Computed values

| Crystal | Space group | System | Functional | Remark | Result |
|---|---|---|---|---|---|
| monoclinic HfO2 | - | Y–Ta defect pair (Y_{Hf}–Ta_{Hf}), charge +1, spin 1/2, about C1 symmetry, nucleus: O with 1 Ta at 1.90 Å, 1 Hf at 2.18 Å and 1 Y at 2.21 Å, 2.88 Å from the atom with the most spin | r2SCAN on HSE06 geometries | in a test radical the isotropic part was over 25% off the all-electron value | isotropic ¹⁷O hyperfine constant A_iso -4.99 MHz; anisotropic ¹⁷O hyperfine coupling constant b (A∥ = a + 2b) -4.68 MHz |
| m-O2Zr | - | substitutional Pt on the Zr site (Pt_{Zr}), charge +2, spin 1, about C1 symmetry, nucleus: O with 1 Pt at 1.96 Å and 2 Zr at 2.36 to 2.42 Å, with the most spin | DD-PBE0 on HSE06 geometries | a lower, rearranged state exists | isotropic ¹⁷O hyperfine constant A_iso -24.6 MHz; anisotropic ¹⁷O hyperfine coupling constant b (A∥ = a + 2b) -55.2 MHz; ¹⁷O quadrupolar coupling constant CQ 11.1 MHz; local spin population from Voronoi analysis 0.728 electrons |
| alpha-quartz O2Si | - | Li–N defect pair (Li_{i}–N_{O}), charge +1, spin 1/2, about C1 symmetry, nucleus: O with 2 Si at 1.59 to 1.62 Å, 2.71 Å from the atom with the most spin | HSE06 hybrid DFT | - | isotropic ¹⁷O hyperfine constant A_iso -4.83 MHz; anisotropic ¹⁷O hyperfine coupling constant b (A∥ = a + 2b) -3.68 MHz; ¹⁷O quadrupolar coupling constant CQ -5.17 MHz; η_EFG 0.14; local spin population from Voronoi analysis 0.019 electrons; PAW-sphere s spin population of the atom 0.001 electrons |
| rock-salt MgO | - | Li–Ga defect pair (Li_{Mg}–Ga_{Mg}), charge +1, spin 1/2, about Cs symmetry, nucleus: O with 6 Mg at 2.07 to 2.13 Å, 2.94 Å from the atom with the most spin, mean of 2 alike | DD-PBE0 on HSE06 geometries | HSE06, which gave the structure, may spread the hole too far | isotropic ¹⁷O hyperfine constant A_iso -1.76 MHz; anisotropic ¹⁷O hyperfine coupling constant b (A∥ = a + 2b) -4.21 MHz; ¹⁷O quadrupolar coupling constant CQ -0.63 MHz; local spin population from Voronoi analysis 0.022 electrons |
| hafnon (HfO4Si) | - | vacancy–Ti defect pair (Vac_{O}–Ti_{Hf}), charge -2, spin 1, about Cs symmetry, nucleus: O with 1 Si at 1.61 Å, 1 Hf at 2.17 Å and 1 Ti at 2.21 Å, 2.21 Å from the atom with the most spin, mean of 2 alike | PBEsol on HSE06 geometries | - | isotropic ¹⁷O hyperfine constant A_iso 3.28 MHz; anisotropic ¹⁷O hyperfine coupling constant b (A∥ = a + 2b) -0.67 MHz; ¹⁷O quadrupolar coupling constant CQ -2.69 MHz; local spin population from Voronoi analysis 0.024 electrons |
| alpha-Al2O3 | R-3c | Ga on Al's site next to La on Al's site, charge +1, spin 1/2, about C1 symmetry, nucleus: O with 4 Al at 1.86 to 1.99 Å, 2.52 Å from the atom with the most spin | r2SCAN on HSE06 geometries | in a test radical the isotropic part was over 25% off the all-electron value | isotropic ¹⁷O hyperfine constant A_iso -7.96 MHz; anisotropic ¹⁷O hyperfine coupling constant b (A∥ = a + 2b) -9.07 MHz |
| rutile (O2Ti) | - | H–Al defect pair (H_{i}–Al_{Ti}), charge +1, spin 1/2, about C1 symmetry, nucleus: O with 3 Ti at 1.95 to 2.00 Å, 2.77 Å from the atom with the most spin | DD-PBE0 on HSE06 geometries | - | isotropic ¹⁷O hyperfine constant A_iso -4.87 MHz; anisotropic ¹⁷O hyperfine coupling constant b (A∥ = a + 2b) -4.92 MHz; ¹⁷O quadrupolar coupling constant CQ 1.63 MHz; local spin population from Voronoi analysis 0.028 electrons |
| β-Ga2O3 | - | substitutional Re on the Ga site (Re_{Ga}), charge +2, spin 1, on the Ga site with 6 O at a mean 2.00 Å, about C1 symmetry, nucleus: O with 2 Ga at 1.87 to 2.01 Å and 1 Re at 1.98 Å, 1.98 Å from the atom with the most spin | r2SCAN on HSE06 geometries | in a test radical the isotropic part was over 25% off the all-electron value | isotropic ¹⁷O hyperfine constant A_iso -11.2 MHz; anisotropic ¹⁷O hyperfine coupling constant b (A∥ = a + 2b) -6.14 MHz |
| tetragonal GeO2 | - | substitutional Mn on the Ge site (Mn_{Ge}), charge 0, spin 3/2, about D2h symmetry, nucleus: O with 2 Ge at 1.87 to 1.91 Å and 1 Mn at 1.88 Å, 1.88 Å from the atom with the most spin, mean of 4 alike | DD-PBE0 on HSE06 geometries | - | isotropic ¹⁷O hyperfine constant A_iso 0.82 MHz; anisotropic ¹⁷O hyperfine coupling constant b (A∥ = a + 2b) -3.12 MHz; ¹⁷O quadrupolar coupling constant CQ 7.72 MHz; local spin population from Voronoi analysis 0.012 electrons |
| ordered Hf0.5Zr0.5O2 | Pc, no. 7 | Sc–Sc defect pair (Sc_{Hf}–Sc_{Hf}), polar orthorhombic phase, Hf and Zr in alternate (001) planes, charge -1, spin 1/2, about C1 symmetry, nucleus: O with 1 Hf at 2.02 Å, 1 Zr at 2.12 Å and 1 Sc at 2.16 Å, 2.68 Å from the atom with the most spin | HSE06 hybrid DFT | this charge is never the stable one | isotropic ¹⁷O hyperfine constant A_iso -6.27 MHz; anisotropic ¹⁷O hyperfine coupling constant b (A∥ = a + 2b) -6.75 MHz; local spin population from Voronoi analysis 0.037 electrons; PAW-sphere s spin population of the atom 0.001 electrons; p-projected spin magnetization within the atom's PAW sphere 0.034 electrons |
| cubic O3Y2 | Ia-3, no. 206 | N–Al defect pair (N_{O}–Al_{Y}), charge +2, spin 1/2, on the Y site with 6 O at a mean 2.28 Å, about C1 symmetry, nucleus: O with 4 Y at 2.24 to 2.34 Å, 3.07 Å from the atom with the most spin | PBEsol on HSE06 geometries | - | isotropic ¹⁷O hyperfine constant A_iso -2.42 MHz; anisotropic ¹⁷O hyperfine coupling constant b (A∥ = a + 2b) -2.20 MHz; ¹⁷O quadrupolar coupling constant CQ 0.64 MHz; local spin population from Voronoi analysis 0.013 electrons |
| zinc-blende GaP | - | Si–O defect pair (Si_{Ga}–O_{P}), charge +1, spin 1/2, about Cs symmetry, nucleus: O with 1 Si at 1.64 Å and 1 Ga at 2.00 Å, part of the defect, 2.96 Å from the atom with the most spin | DD-PBE0 on HSE06 geometries | this charge is never the stable one | isotropic ¹⁷O hyperfine constant A_iso -147 MHz; anisotropic ¹⁷O hyperfine coupling constant b (A∥ = a + 2b) -4.64 MHz; ¹⁷O quadrupolar coupling constant CQ -5.25 MHz; local spin population from Voronoi analysis 0.086 electrons |
| hexagonal La2O3 | - | N–Al defect pair (N_{O}–Al_{La}), charge +2, spin 1/2, on the O site with 4 La at a mean 2.39 Å, about C1 symmetry, nucleus: O with 1 N at 1.37 Å and 5 La at 2.70 to 3.11 Å, 1.37 Å from the atom with the most spin | HSE06 hybrid DFT | - | isotropic ¹⁷O hyperfine constant A_iso -26.0 MHz; anisotropic ¹⁷O hyperfine coupling constant b (A∥ = a + 2b) -43.8 MHz; ¹⁷O quadrupolar coupling constant CQ -11.0 MHz; η_EFG 0.70; local spin population from Voronoi analysis 0.250 electrons; PAW-sphere s spin population of the atom 0.005 electrons |